Q: What does GGA-PBE give for a neutral Te vacancy (site 1 of 4) in ZrSnTe4 (P3m1, No. 156) (pure-element reservoirs, 24-atom supercell) (remark: doubtful: it includes the strain energy of another functional's geometry)?
A: The formation energy is 2.69 eV.

Q: What does MACE-MPA-0 (machine-learned potential) give for a neutral Si vacancy in A15 V3Si (Pm-3n) (32-atom cell, Si-rich)?
A: The formation energy is 4.40 eV.

Task: estimate the SCAN result for a neutral Si vacancy in SnSiO4 (C2221) (24-atom cell, from the pure elements) (remark: doubtful: it includes the strain energy of another functional's geometry).
Answer: formation energy 15.02 eV

Task: estimate the DFT-LDA result for a neutral In vacancy (site 1 of 2) in In2Ga3AlAs6 (Pm, No. 6) (pure-element reservoirs, 24-atom supercell) (remark: doubtful: it includes the strain energy of another functional's geometry).
Answer: formation energy 3.26 eV

Q: What does PBE+D3 give for a neutral Hg vacancy in LiHg (R-3m, No. 166) (supercell size: 32 atoms, chemical potential limit: Li-rich) (remark: doubtful: it includes the strain energy of another functional's geometry)?
A: The formation energy is 0.16 eV.

Task: estimate the GGA-PBEsol result for a neutral K vacancy in antifluorite K2S (supercell size: 24 atoms, chemical potential limit: K-rich).
Answer: formation energy 2.84 eV

Task: estimate the SevenNet-l3i5 (machine-learned potential) result for a neutral Ti vacancy in Cd2TiSnO6 (R3) (40-atom cell, from the pure elements).
Answer: formation energy 13.90 eV

Task: estimate the GGA-PBEsol result for a neutral Nb vacancy in TaNbC2 (P4/mmm) (32-atom cell, from the pure elements).
Answer: formation energy 4.88 eV

Q: What does PET-OMat-S (machine-learned potential) give for a neutral Mg vacancy in Mg3ZnO4 (Pm-3m, No. 221) (pure-element reservoirs, 32-atom supercell)?
A: The formation energy is 7.38 eV.

Q: What does PET-OMat-S+D3(BJ) (machine-learned potential) give for a neutral S vacancy (site 3 of 4) in W3MoS8 (Imm2, No. 44) (pure-element reservoirs, 24-atom supercell)?
A: The formation energy is 3.58 eV.

Q: What does MACE-MPA-0+D3(BJ) (machine-learned potential) give for a neutral In interstitial in InGa3Te2Se2 (P3m1, No. 156) (pure-element reservoirs, 32-atom supercell)?
A: The formation energy is 0.94 eV.

Task: estimate the r²SCAN result for a neutral Rh-on-As antisite defect in α-Rh2As (supercell size: 24 atoms, chemical potential limit: As-rich) (remark: doubtful).
Answer: formation energy 4.88 eV

Task: estimate the MACE-MPA-0 (machine-learned potential) result for a neutral Co-on-B antisite defect (site 2 of 2) in FeCoB2 (Pmn21, No. 31) (pure-element reservoirs, 32-atom supercell).
Answer: formation energy 2.93 eV

Q: What does SevenNet-l3i5 (machine-learned potential) give for a neutral Sb-on-Cd antisite in a sheet of Cd2SbPS6 (30-atom cell, from the pure elements)?
A: The formation energy is 0.58 eV.

Q: What does GGA-PBEsol give for a neutral C interstitial in TiNbAlC (P-3m1, No. 164) (pure-element reservoirs, 32-atom supercell) (remark: doubtful: it includes the strain energy of another functional's geometry)?
A: The formation energy is 1.33 eV.

Task: estimate the PET-OMat-S (machine-learned potential) result for a neutral Zn vacancy in ZnO (supercell size: 36 atoms, chemical potential limit: Zn-rich).
Answer: formation energy 5.27 eV